Computed values

Task: estimate the DD-RSH-CAM result for a neutral O vacancy (next to 3 Sc and 3 Zn) in Sc2Zn2O5 (P-3m1) (36-atom cell).
Answer: calculated largest energy gap near the Fermi level 3.578 eV and calculated HOMO-LUMO gap 3.578 eV

Task: estimate the r²SCAN result for a neutral O vacancy (2-fold site) in a sheet of HfMo2O8 (33-atom cell).
Answer: calculated largest energy gap near the Fermi level 2.461 eV and calculated HOMO-LUMO gap 1.431 eV